Calculated properties

We ran r2SCAN+D3(BJ) on Hf₂SSe₂Te (P3m1) (remark: without LO-TO splitting) and found that its maximum zone-center phonon frequency (no LO-TO splitting) is 292 1/cm. When Ga₂GeMn₂ (P3̄m1) is calculated with HSE06 hybrid DFT (remark: doubtful; without LO-TO splitting), the maximum zone-center phonon frequency (no LO-TO splitting) is 221 1/cm.